## tetragonal LiSiBO₄ (I4̄, #82)
DFT-HSE06 results
theoretical band gap: 8.6 eV

## BeHf5N3 (P3m1)
DFT-r2SCAN results
bulk modulus: 193 GPa